- regular O atom (as a self-trapping site) near the interface of amorphous HfO2 on amorphous SiO2, 1.1 Å into the amorphous HfO2 from interface 1, at a site bonded to 2 Hf: DFT-HSE06 (remark: one site in one model; a metastable level; the glass itself may hold the carrier; this method missed its lab check) thermodynamic charge-state transition energy (+1/0) measured from the valence band top of amorphous SiO2 0.94 eV, E_C − E_t (+1/0, a-SiO2) 6.53 eV
- H-terminated Si0.5Ge0.5(100)-(2×1) with one H per dimer atom, reaction Si-H* + MgCp2 → Si-Mg(C5H5)* + CpH (ligand exchange on a hydrogen-ended surface), 1.22 nm² cell: ωB97M-V//r2SCAN+rVV10 (remark: not checked against measurements; one random arrangement of the alloy) adsorption energy prior to reaction, negative for binding -0.60 eV, reaction energy with both reactants and products at infinite separation 0.62 eV, pre-desorption reaction energy, from separated reactants to adsorbed products 0.18 eV, energy needed to release the adsorbed product into the gas phase 0.44 eV
- CNH2 surface species on a Ni2Al3(10-11) slab with aluminum termination: rev-vdW-DF2 (remark: this method missed its lab check) E_f [CH4(g)/NH3(g)/H2(g) reference] 0.99 eV
- H-capped 4H-SiC(11-20), neutral As atom on Si's site, 1.07 nm² cell: HSE06-D3(BJ)//r2SCAN+rVV10 (remark: its electronic state is in doubt; its k-points omit Γ, so the gap may be too wide) calculated gap between the slab's highest occupied and lowest unoccupied levels, surface states included, As in atomic layer 2 0.22 eV, top of the occupied states of the slab with As in the second atomic layer, relative to vacuum -1.88 eV, LUMO level of the slab with As one layer below the top atomic layer (vacuum level = 0) -1.66 eV, calculated gap of the thin slab with its surface states (with As in the third atomic layer) 0.24 eV, highest occupied level of the slab (with As in the third atomic layer, relative to vacuum) -2.08 eV, lowest unoccupied level of the slab (with As in the third atomic layer, relative to vacuum) -1.84 eV
- cubic Y2O3 (Ia-3, #206), Co interstitial (Co_i), with the pure elements as reservoirs: r2SCAN with HSE06 band edges (remark: a lower state may be missing; not checked against measurements) defect formation energy with E_F halfway between the VBM and CBM 2.18 eV, stable charge state q at midgap E_F 1 e
- gaseous Al(vinyl)Cl, name: chloro(vinyl)aluminium: binary-encounter-Bethe (BEB) theory on G0W0 levels//ωB97X-D3(BJ) (remark: not checked against measurements) σ_ion (total, electron impact, 10 eV) 0.279 Å², σ_ion (total, electron impact, 12 eV) 0.814 Å², σ_ion (total, electron impact, 15 eV) 2.57 Å², σ_ion (total, electron impact, 20 eV) 5.50 Å², σ_ion (total, electron impact, 30 eV) 9.25 Å², σ_ion (total, electron impact, 50 eV) 11.8 Å²
- loss of the CH3CH(CH2)CH3 ligand from Al(CH3CH(CH2)CH3)(CH2CHCH2)* to form Al(CH2CHCH2)* and CH3CH(CH2)CH3* on the Al-terminated (100) surface of NiAl: harmonic transition-state theory on r2SCAN+rVV10//rev-vdW-DF2 (remark: the same calculation in rev-vdW-DF2 missed its lab check on barriers) log10 k_f(200 °C) in s⁻¹ 1.8, log10 k_f(300 °C) in s⁻¹ 3.6, log10 k_f(400 °C) in s⁻¹ 4.9, lg(k_rev/s⁻¹) at 300 °C, site-normalised, unit coverages 1.1
- Si3N4 on the polar faces of GaN, N atom (bonded to 4 Ga at 1.91 to 2.00 Å; 2.3 Å from the defect's centre; 6.0 Å into the GaN from the interface at the N face (000-1) of GaN) at interstitial H (charge -1; 4.7 Å into the GaN from the interface at the N face (000-1) of GaN) in a stack: HSE06 ΔSCF (remark: atoms' shifts narrowly missed their lab check; one small model of the interface) N 1s CLS vs. the mean BE in the defect-free GaN interior -0.60 eV
- an extra Rh atom in silicon-rich hydrogenated amorphous silicon nitride (SiN:H) with 13% H, charge +1, mean over cells: PBEsol on r2SCAN geometries (remark: not checked against measurements; the glass is a bond-switching model; a lower path may be missing; the glass settles at the lowest site, which raises the barrier) diffusion barrier for 10 Å of travel starting at the global-minimum site 2.93 eV
- InAlP2(P-4m2):O_P 3.12%, 6.8×10²⁰ cm⁻³, ordered alloy, periodic array of neutral dopants, at the undoped r2SCAN lattice, no spin-orbit coupling: DFT-r2SCAN (remark: not checked against measurements) calculated mean energy of the lowest majority-spin impurity band in the gap above the valence band edge 0.57 eV, calculated lower edge of the lowest majority-spin in-gap impurity band relative to the VBM 0.44 eV, calculated upper edge of the lowest majority-spin in-gap impurity band above the VBM 0.62 eV, occupation of the lowest in-gap majority-spin impurity band 100 %, O contribution to the lowest impurity band within the band gap, majority-spin channel 11 %, share on O's neighbours of the lowest majority-spin impurity band in the gap 40 %
- added Ni atom in a-La2O3, charge +2, mean over cells: PBEsol on r2SCAN geometries (remark: not checked against measurements; a learned potential made the glass; may be too low, as a lower state was found) diffusion barrier for 10 Å of travel starting at the global-minimum site 2.67 eV
- a-InZnO (In:Zn = 1:2), O atom (bonded to 2 In and 2 Zn; 2.69 Å from the defect) at interstitial H (charge -1; as a hydroxyl; nearest metals Zn at 2.2 Å, In at 2.5 Å, Zn at 2.5 Å, Zn at 2.6 Å and Zn at 2.7 Å): DFT-r2SCAN (remark: such values missed their lab check; a learned potential made the glass; it may ionize in a larger cell; metals trap two of the electrons, and in HSE06 such forms are almost never as stable as charge +1; includes a lasting rearrangement of the glass) NQCC C_Q for ¹⁷O 2.34 MHz, quadrupolar asymmetry parameter η_Q 0.81
- P-doped silica glass (PSG, atomic P/Si = 1/8, Si32P4O74 supercell), reaction P=O + HCl → P(Cl)-OH of one molecule with one P=O bond, at one 1.45 Å bond picked as typical, with the attacked P bonded to O at 1.45, O at 1.55, O at 1.55 and O at 1.59 Å, and the double bond's O to 1 P: PBE0-D3(BJ) on r2SCAN+rVV10 geometries (remark: the same calculation in r2SCAN+rVV10 missed its lab check on reaction energies; the glass is a bond-switching model) ΔE_r with respect to the isolated gas molecule and the empty glass host (exothermic if < 0) 0.97 eV
- gas-phase protolysis Pt(CH3)3Cp + PH3 → Pt(CH3)2(PH2)Cp + CH4: PW6B95-D3(BJ)//ωB97X-D3(BJ) (remark: the same calculation in ωB97M-V missed its lab check on transition metals' reaction enthalpies) enthalpy change from reactants to products at 298 K -91.6 kJ mol⁻¹
- reaction MoCp2Cl2* → MoCpCl2* + (Cp)* on Mo(110) precovered with 1.7 (Cp) per nm², 1.75 nm² cell: harmonic transition-state theory on optB88-vdW//rev-vdW-DF2 (remark: the same calculation in rev-vdW-DF2 missed its lab check on clean surfaces' barriers; the path may rise further; any barrier to entering the layer is left out; only an estimate, as no saddle converged; may be too fast, as any rise to the separated fragments isn't counted) log10 of the probability of reaction per impinging gas molecule at 300 °C, provided the layer does not block it 0.0
- a-InGaO (In:Ga = 1:5), In atom (neighbours O at 2.14, 2.16, 2.18, 2.18, 2.21 and 2.37 Å; nearest metal Ga at 2.97 Å; 3.99 Å from the defect) at an O vacancy (charge +2; the missing O was bonded to 3 Ga; nearest metals Ga at 1.4 Å, Ga at 2.2 Å, Ga at 2.4 Å, Ga at 3.4 Å and Ga at 3.5 Å): DFT-r2SCAN (remark: not checked against measurements; a learned potential made the glass; the structure isn't a minimum in HSE06; includes a lasting rearrangement of the glass; without the cell's charged background, about 0.2 eV higher per unit of positive charge; with the core hole its sign may differ) initial-state chemical shift of the In 1s binding energy from its mean in the defect-free film 0.18 eV, initial-state In 1s core-level binding energy shift relative to the same atom in the defect-free structure 0.84 eV
- tungsten vacancy close to the a-HfO2/ML-WSe2 interface, 3.2 Å into the monolayer WSe2 from interface 2, at a site bonded to 6 Se: HSE06+D3(BJ) (remark: one site in one model; the carrier is trapped on other atoms nearby; not converged with the cell's size; a broken-symmetry spin state; this method missed its lab check) disproportionation energy U_eff for 2 D^q → D^(q+1) + D^(q−1), q = -2 0.36 eV, disproportionation energy U_eff for 2 D^q → D^(q+1) + D^(q−1), q = -3 0.28 eV
- gas-phase dissociative electron attachment e⁻ + WCl5(OtBu) → WCl4(OtBu) + Cl⁻: ωB97M-V//ωB97X-D3(BJ) (remark: not checked against measurements; far from the other functionals) E_th (thermochemical, 0 K) -1.54 eV
- gas-phase O + SiH3N(CH3)2 abstraction product complex before dissociation into SiH3N(CH2)(CH3) and OH, triplet: ωB97M-V//ωB97X-D3(BJ) (remark: not checked against measurements) relative enthalpy at 298 K (vs. separated reactants) -66.4 kJ mol⁻¹
- F⁻-mediated scission of Si-N in SiF2-NH of ring SiF2NH(SiH2NH)3 (cluster model for silicon nitride) in water, 3 further explicit waters, etchant at 1 mol/L, associative path: ωB97M-V/SMD//B3LYP-D4 (remark: this method missed its lab check) electronic energy of the reactant complex relative to the isolated reactants -43.1 kJ mol⁻¹, ΔE_elec of TS1 (Si–O formation, H transfer) vs. separated reactants -24.5 kJ mol⁻¹, electronic energy ΔE of the first intermediate (an adduct) with the separated reactants as zero -61.4 kJ mol⁻¹, electronic energy of the second transition state (hydrogen transfer) with respect to the isolated reactants -34.9 kJ mol⁻¹, ΔE_elec of INT2 (adduct) vs. separated reactants -76.2 kJ mol⁻¹, relative electronic energy of intermediate 3 (adduct, separated reactants as zero) -76.1 kJ mol⁻¹
- wurtzite BeO, v_Be-mediated Ca_Be diffusion, path: the lowest for long-range travel within one plane, charge -2: DFT-HSE06 (remark: a rival form or path lies close; not checked against measurements) lowest principal component of the activation elastic dipole tensor, transition state minus the orientation average of the ground state (positive if the crystal expands) -5.7 eV, ΔP_2 (ΔP_1 ≤ ΔP_2 ≤ ΔP_3), principal values of the saddle-point elastic dipole minus the orientation-averaged ground-state dipole, positive = expansive 6.4 eV, ΔP_max, largest principal elastic dipole of the transition state after subtracting the orientation-averaged ground-state dipole (positive for dilatation of the crystal) 7.2 eV
- [Cr(H2O)6]³⁺(aq) + I⁻(aq) ⇌ [CrI(H2O)5]²⁺(aq) + H2O: r2SCAN-D4/SMD//B3LYP-D4 with no outer waters (remark: the same calculation in ωB97M-V/SMD missed its lab check; the method's mean absolute error on like measurements is 10.1 log units) binding constant expressed as log10 K at 25 °C 4.7
- a single Ag adatom at an A step (with a square microfacet) of Zr(0001): RPBE (remark: the same calculation in r2SCAN+rVV10 missed its lab check on barriers; the program warned about an electronic state; the slab's magnetism may be an artefact) step-edge diffusion barrier (hopping along the step's foot) 0.245 eV, hopping barrier for interlayer transport down the step, measured from the upper-edge site 0.371 eV, excess energy of the hop-down transition state over the terrace-hop transition state 0.437 eV
- TaI5* → TaI4* + I* step on Si-terminated TaSi2(10-12) at a CH3 precoverage of 6.5 nm⁻², 1.53 nm² cell: rev-vdW-DF2 (remark: this method missed its lab check on clean surfaces' barriers; the surface itself rearranges; the clean surface was searched harder than the layer; it binds differently on the clean surface; the clean surface's value is doubtful) coverage-induced shift of the transition-state energy from its clean-surface value, both relative to the gas phase 2.04 eV
- 4H-SiC (P63mc) with S on 2.78% of the Si sites (1.3×10²¹ cm⁻³), periodic array of neutral dopants, site beside 4 C (hexagonal), at the undoped r2SCAN lattice, site symmetry m, no spin-orbit coupling: HSE06 on r2SCAN geometries (remark: not checked against measurements; another form is close in energy, and other methods may prefer it; other states lie between the host-like edges) calculated shift in bandgap energy from the undoped to the doped crystal (host-like band edges) -0.024 eV, calculated energy gap between the highest occupied and lowest unoccupied bands of the doped cell on the k-point mesh 1.522 eV
- amorphous Ga-Zn oxide (Ga:Zn = 2:1), O atom (bonded to 2 Ga and 1 Zn; 2.45 Å from the defect) at an O vacancy with one H 3.0 Å away (charge -1; as H on metal; the missing O was bonded to 2 Ga and 2 Zn; the metals nearest to the vacant site are Ga at 1.1 Å, Ga at 1.7 Å, Zn at 2.5 Å, Ga at 3.2 Å and Zn at 3.4 Å): LAK on r2SCAN geometries (remark: such values missed their lab check; a learned potential made the glass; metals trap two of the electrons; includes a lasting rearrangement of the glass) NQCC C_Q for ¹⁷O 4.67 MHz
- BN (F-43m), O on N's site next to Si on B's site, charge +1, spin 1/2, about Cs symmetry, nucleus: B with 3 N at 1.51 to 1.56 Å, with the most spin: r2SCAN on HSE06 geometries (remark: this charge is never the stable one; in a test radical the isotropic part was over 25% off the all-electron value) isotropic ¹¹B hyperfine coupling constant 120 MHz, axial part b of the boron-11 hyperfine tensor (where A∥ = a + 2b) 29.1 MHz
- nonpolar orthorhombic Pbcn polymorph of Hf0.5Zr0.5O2 at cation fractions of 6.25% Sr and 12.5% Ta, stress-free, one quasi-random Hf13Zr13Ta4Sr2O64 cell: r2SCAN+rVV10 (remark: not checked against measurements) pseudocubic short-axis length 4.983 angstrom, intermediate edge length of the pseudocubic cell 5.195 angstrom, longest pseudocubic lattice parameter 5.619 angstrom
- a-InGaO (In:Ga = 2:1), O atom (neighbours Ga at 1.81 Å (which has 4 O), Ga at 1.90 Å (4 O), In at 2.13 Å (6 O); 3.4 Å from the defect) at an O vacancy (charge 0; the missing O was bonded to 1 In and 2 Ga; nearest metals In at 1.5 Å, Ga at 1.9 Å, In at 3.2 Å, Ga at 3.2 Å and Ga at 3.4 Å), 1 eV broadening, energy scale calibrated to ZnO's measured peak: r2SCAN with half a core hole (remark: such values missed their lab check; a learned potential made the glass; includes a lasting rearrangement of the glass) O K-edge absorption onset at a cross section of 0.25 Mb 532.81 eV, absorption-weighted mean photon energy ⟨E⟩ at the O K edge from 528 to 548 eV 539.09 eV, oxygen K-edge absorption peak energy (1st of 3 peaks) 535.1 eV, hν at the 2nd of 3 O K-edge absorption maxima 538.2 eV, O K-edge XANES peak position (peak 3 of 3) 543.6 eV
- 2H-MoTe2 (P63/mmc, #194), vanadium incorporated on the Mo sublattice: r2SCAN+rVV10 with HSE06 band edges (remark: such peaks were too low in GaN; this method missed its lab check on levels) peak emission energy E_em for electron capture at charge 0 (if radiative) 0.79 eV
- amorphous mixed oxide of indium, gallium and zinc in the atomic proportions 1:1:4, Zn atom (bonded to 4 O at 1.92 to 2.14 Å), defect-free, quenched sample 6: DFT-r2SCAN (remark: such values missed their lab check; a learned potential made the glass) zinc-67 quadrupolar coupling C_Q 21.6 MHz, quadrupolar asymmetry parameter η_Q 0.50
- gas-phase dissociative electron attachment e⁻ + Mg(OH)(hfac) → Mg(OH)⁻ + hfac, hfac: hexafluoroacetylacetonato: B2GP-PLYP-D3(BJ)//ωB97X-D3(BJ) (remark: not checked against measurements) E_th (thermochemical, 0 K) 4.48 eV